Computed values

MgAgAu in Imm2 was studied in r2SCAN, where its per-atom electron population of the occupied Ag(4d) states equals 9.9, its centroid of the occupied Ag 4d PDOS (E_F = 0) equals -5.04 eV, its per-atom electron population of the occupied Au(5d) states equals 9.8 and its centroid of the occupied Au 5d PDOS (E_F = 0) equals -4.71 eV.

Within r2SCAN, Fe2NiPt4Cu in P4mm is found to have a per-atom electron population of the occupied Fe(3d) states of 6.5, a centroid of the occupied Fe 3d PDOS (E_F = 0) of -3.35 eV, a per-atom electron population of the occupied Ni(3d) states of 8.7, a centroid of the occupied Ni 3d PDOS (E_F = 0) of -2.17 eV, a per-atom electron population of the occupied Pt(5d) states of 9.1 and a centroid of the occupied Pt 5d PDOS (E_F = 0) of -3.62 eV.

CaAu2Sb2 in P2_1/m was studied in r²SCAN+rVV10, where its per-atom electron population of the occupied Au(5d) states equals 9.7, its centroid of the occupied Au 5d PDOS (E_F = 0) equals -5.18 eV, its per-atom electron population of the occupied Sb(5s) states equals 1.8, its centroid of the occupied Sb 5s PDOS (E_F = 0) equals -9.83 eV, its per-atom electron population of the occupied Sb(5p) states equals 3.8 and its centroid of the occupied Sb 5p PDOS (E_F = 0) equals -3.50 eV.

RbCeAuSe3 in Cmcm was studied in r²SCAN+rVV10, where its per-atom electron population of the occupied Rb(4p) states equals 6.0, its barycentre of the filled part of the Rb 4p band referenced to the valence band edge E_v equals -10.66 eV, its per-atom electron population of the occupied Ce(5d) states equals 2.2, its per-atom electron population of the occupied Ce(4f) states equals 1.1, its barycentre of the filled part of the Ce 4f band referenced to the valence band edge E_v equals -0.78 eV and its per-atom electron population of the occupied Au(5d) states equals 9.6.

Within r2SCAN, Dy3Cu3Sb4 in I-43d is found to have a per-atom electron population of the occupied Sb(5p) states of 3.8 and a barycentre of the filled part of the Sb 5p band referenced to the valence band edge E_v of -2.90 eV.

Within r2SCAN, ScCdSn in Cmmm is found to have a per-atom electron population of the occupied Sc(3d) states of 2.1, a centroid of the occupied Sc 3d PDOS (E_F = 0) of -1.68 eV, a per-atom electron population of the occupied Cd(4d) states of 10, a centroid of the occupied Cd 4d PDOS (E_F = 0) of -9.37 eV, a per-atom electron population of the occupied Sn(5s) states of 1.5 and a centroid of the occupied Sn 5s PDOS (E_F = 0) of -7.64 eV.

Within r²SCAN+rVV10, K2MgSiTe4 in I-42m is found to have a per-atom electron population of the occupied K(3p) states of 6.0, a barycentre of the filled part of the K 3p band referenced to the valence band edge E_v of -13.74 eV, a per-atom electron population of the occupied Si(3p) states of 2.5, a per-atom electron population of the occupied Te(5s) states of 1.8, a barycentre of the filled part of the Te 5s band referenced to the valence band edge E_v of -10.17 eV and a per-atom electron population of the occupied Te(5p) states of 4.8.

Within r²SCAN+rVV10, CsRb2VSe4 in I-42m is found to have a per-atom electron population of the occupied Cs(5p) states of 6.0, a barycentre of the filled part of the Cs 5p band referenced to the valence band edge E_v of -7.95 eV, a per-atom electron population of the occupied Rb(4p) states of 6.0, a barycentre of the filled part of the Rb 4p band referenced to the valence band edge E_v of -10.54 eV, a per-atom electron population of the occupied V(3d) states of 3.7 and a barycentre of the filled part of the V 3d band referenced to the valence band edge E_v of -1.82 eV.

Zr3Ni3PdAs4 in Pm was studied in r2SCAN, where its per-atom electron population of the occupied As(4s) states equals 1.6, its centroid of the occupied As 4s PDOS (E_F = 0) equals -12.11 eV, its per-atom electron population of the occupied As(4p) states equals 3.8 and its centroid of the occupied As 4p PDOS (E_F = 0) equals -4.27 eV.

Within r2SCAN, MgInRhO4 in P4_122 is found to have a per-atom electron population of the occupied In(5s) states of 0.6, a barycentre of the filled part of the In 5s band referenced to the valence band edge E_v of -6.25 eV, a per-atom electron population of the occupied In(5p) states of 0.7, a barycentre of the filled part of the In 5p band referenced to the valence band edge E_v of -4.86 eV, a per-atom electron population of the occupied Rh(4d) states of 7.3 and a barycentre of the filled part of the Rh 4d band referenced to the valence band edge E_v of -2.22 eV.

Within r2SCAN, ZrNb3(PO4)6 in R3 is found to have a per-atom electron population of the occupied Zr(4d) states of 1.6, a barycentre of the filled part of the Zr 4d band referenced to the valence band edge E_v of -7.20 eV, a per-atom electron population of the occupied Nb(4d) states of 2.4, a barycentre of the filled part of the Nb 4d band referenced to the valence band edge E_v of -7.15 eV, a per-atom electron population of the occupied P(3p) states of 1.0 and a barycentre of the filled part of the P 3p band referenced to the valence band edge E_v of -8.59 eV.

Within r²SCAN+U, Tl2CdUBr8 in P2/m is found to have a per-atom electron population of the occupied U(5f) states of 2.8, a barycentre of the filled part of the U 5f band referenced to the valence band edge E_v of -0.78 eV, a per-atom electron population of the occupied Br(4p) states of 5.4 and a barycentre of the filled part of the Br 4p band referenced to the valence band edge E_v of -1.76 eV.

NaTlCo2Cl6 in C2/c was studied in r²SCAN+U+rVV10, where its per-atom electron population of the occupied Tl(6s) states equals 1.9, its barycentre of the filled part of the Tl 6s band referenced to the valence band edge E_v equals -2.99 eV, its per-atom electron population of the occupied Tl(6p) states equals 0.7, its per-atom electron population of the occupied Co(3d) states equals 7.2, its barycentre of the filled part of the Co 3d band referenced to the valence band edge E_v equals -3.07 eV and its per-atom electron population of the occupied Cl(3p) states equals 5.6.

Within r2SCAN, Ti5RhSb2 in I4/mcm is found to have a per-atom electron population of the occupied Sb(5p) states of 3.8 and a centroid of the occupied Sb 5p PDOS (E_F = 0) of -3.87 eV.

Ac3InGa5O14 in P321 was studied in r2SCAN, where its per-atom electron population of the occupied In(5s) states equals 0.5, its centroid of the occupied In 5s PDOS (E_F = 0) equals -4.50 eV, its per-atom electron population of the occupied In(5p) states equals 0.7, its centroid of the occupied In 5p PDOS (E_F = 0) equals -2.63 eV, its per-atom electron population of the occupied Ga(4s) states equals 0.5 and its centroid of the occupied Ga 4s PDOS (E_F = 0) equals -4.98 eV.

Within r2SCAN, NbCo3Ga2 in P4/mmm is found to have a per-atom electron population of the occupied Nb(4d) states of 4.3, a centroid of the occupied Nb 4d PDOS (E_F = 0) of -2.53 eV, a per-atom electron population of the occupied Co(3d) states of 7.9, a centroid of the occupied Co 3d PDOS (E_F = 0) of -2.20 eV, a per-atom electron population of the occupied Ga(4s) states of 1.1 and a centroid of the occupied Ga 4s PDOS (E_F = 0) of -7.68 eV.

HoBe13 in Fm-3c was studied in r2SCAN, where its per-atom electron population of the occupied Ho(5d) states equals 2.0 and its centroid of the occupied Ho 5d PDOS (E_F = 0) equals -2.56 eV.

Sc2CuAu in Fm-3m was studied in r2SCAN, where its per-atom electron population of the occupied Sc(3d) states equals 1.9, its centroid of the occupied Sc 3d PDOS (E_F = 0) equals -2.18 eV, its per-atom electron population of the occupied Cu(3d) states equals 9.7, its centroid of the occupied Cu 3d PDOS (E_F = 0) equals -3.14 eV, its per-atom electron population of the occupied Au(5d) states equals 9.5 and its centroid of the occupied Au 5d PDOS (E_F = 0) equals -5.45 eV.

Li4ZnH6 in Cc was studied in r2SCAN, where its per-atom electron population of the occupied Zn(3d) states equals 10, its barycentre of the filled part of the Zn 3d band referenced to the valence band edge E_v equals -5.47 eV, its per-atom electron population of the occupied H(1s) states equals 1.6 and its barycentre of the filled part of the H 1s band referenced to the valence band edge E_v equals -1.71 eV.

Within r2SCAN, Zn2InTeO6 in C2/c is found to have a per-atom electron population of the occupied Zn(3d) states of 9.9, a barycentre of the filled part of the Zn 3d band referenced to the valence band edge E_v of -6.39 eV, a per-atom electron population of the occupied In(5s) states of 0.6, a barycentre of the filled part of the In 5s band referenced to the valence band edge E_v of -7.01 eV, a per-atom electron population of the occupied In(5p) states of 0.7 and a barycentre of the filled part of the In 5p band referenced to the valence band edge E_v of -5.47 eV.

Within r2SCAN, HfSnO4 in I4_1/a is found to have a per-atom electron population of the occupied O(2p) states of 5.0 and a barycentre of the filled part of the O 2p band referenced to the valence band edge E_v of -2.16 eV.

Within r2SCAN, Nb2BAs in P63/mmc is found to have a per-atom electron population of the occupied As(4p) states of 3.5 and a centroid of the occupied As 4p PDOS (E_F = 0) of -3.62 eV.

Within r2SCAN, Zr3InN in R-3c is found to have a per-atom electron population of the occupied Zr(4d) states of 2.9, a centroid of the occupied Zr 4d PDOS (E_F = 0) of -2.34 eV, a per-atom electron population of the occupied In(5s) states of 1.1, a centroid of the occupied In 5s PDOS (E_F = 0) of -6.69 eV, a per-atom electron population of the occupied In(5p) states of 2.5 and a centroid of the occupied In 5p PDOS (E_F = 0) of -2.65 eV.

La5FeRe3O16 in P-1 was studied in r²SCAN+U, where its per-atom electron population of the occupied La(5d) states equals 1.1, its barycentre of the filled part of the La 5d band referenced to the valence band edge E_v equals -4.99 eV, its per-atom electron population of the occupied La(4f) states equals 0.2, its barycentre of the filled part of the La 4f band referenced to the valence band edge E_v equals -3.93 eV, its per-atom electron population of the occupied Fe(3d) states equals 6.1 and its barycentre of the filled part of the Fe 3d band referenced to the valence band edge E_v equals -4.04 eV.